At the r2SCAN+U level, monoclinic KNiAl<sub>2</sub>(PO<sub>4</sub>)<sub>3</sub>·2H<sub>2</sub>O (C2/c) shows a computed direct band gap of 4.81 eV.